MnF3 (Pbam) by r2SCAN+U -> mean Bader basin volume (Mn) 7.5 Å³, mean Bader basin volume (F) 14.9 Å³
monoclinic NbVTe$_4$ (P2/m, no. 10) by r2SCAN+rVV10 -> mean Bader basin volume (Nb) 15.3 Å³, mean Bader basin volume (V) 11.6 Å³, mean Bader basin volume (Te) 34.3 Å³
orthorhombic Sc$_3$ZrPt$_2$ (Pmc2$_1$, no. 26) by DFT-r2SCAN -> mean Bader basin volume (Sc) 11.8 Å³, mean Bader basin volume (Zr) 16.8 Å³, mean Bader basin volume (Pt) 35.0 Å³
tetragonal FeNiPdPt (I-4m2, no. 119) by DFT-r2SCAN -> mean Bader basin volume (Fe) 10.0 Å³, mean Bader basin volume (Ni) 10.8 Å³, mean Bader basin volume (Pd) 15.0 Å³, mean Bader basin volume (Pt) 17.8 Å³
tetragonal Li$_2$CaGeO$_4$ (I-42m, no. 121) by DFT-r2SCAN -> mean Bader basin volume (Li) 3.0 Å³, mean Bader basin volume (Ca) 11.9 Å³, mean Bader basin volume (Ge) 7.5 Å³, mean Bader basin volume (O) 15.3 Å³
tetragonal Pr$_9$Ga$_4$ (I4/m, no. 87) by DFT-r2SCAN -> mean Bader basin volume (Pr) 28.2 Å³, mean Bader basin volume (Ga) 33.7 Å³
tetragonal Hf$_2$Fe$_5$GeB$_2$ (P4/mbm, no. 127) by DFT-r2SCAN -> mean Bader basin volume (Hf) 12.2 Å³, mean Bader basin volume (Fe) 11.7 Å³, mean Bader basin volume (Ge) 15.6 Å³, mean Bader basin volume (B) 9.1 Å³
cubic ScMgCuAg (F-43m, no. 216) by DFT-r2SCAN -> mean Bader basin volume (Sc) 11.7 Å³, mean Bader basin volume (Mg) 6.2 Å³, mean Bader basin volume (Cu) 23.9 Å³, mean Bader basin volume (Ag) 28.3 Å³
Sc2CuB6 (Pbam) by DFT-r2SCAN -> mean Bader basin volume (Sc) 9.3 Å³, mean Bader basin volume (Cu) 10.3 Å³, mean Bader basin volume (B) 9.3 Å³
ThCr2Si2-type SrCo2Si2 (I4/mmm) by DFT-r2SCAN -> mean Bader basin volume (Sr) 17.3 Å³, mean Bader basin volume (Co) 14.8 Å³, mean Bader basin volume (Si) 17.9 Å³
Ba6Rh2AsBr3 (C2/m) by r2SCAN+rVV10 -> mean Bader basin volume (Ba) 29.6 Å³, mean Bader basin volume (Rh) 38.4 Å³, mean Bader basin volume (As) 43.8 Å³, mean Bader basin volume (Br) 42.7 Å³
Ag8In2Ga (C2/m) by DFT-r2SCAN -> mean Bader basin volume (Ag) 18.1 Å³, mean Bader basin volume (In) 18.9 Å³, mean Bader basin volume (Ga) 16.0 Å³